{"formula": "NaMnAsO4", "sg": "I-4", "case": "spins parallel", "xc": "PBEsol+U", "largest spin moment on one atom [μB]": 3.950}